DFT results

r2SCAN meta-GGA gives AgAcOSe in P4/nmm, tetragonal a volume of 21 Å³ per atom. r²SCAN+U predicts that Pd2Co2O7 in Fd-3m, cubic has a volume of 10 Å³ per atom. r2SCAN meta-GGA gives LaFePdSb2 in P21/m a volume of 22 Å³ per atom. r2SCAN meta-GGA gives CrCu4S4 in I-42m, tetragonal a volume of 17 Å³ per atom.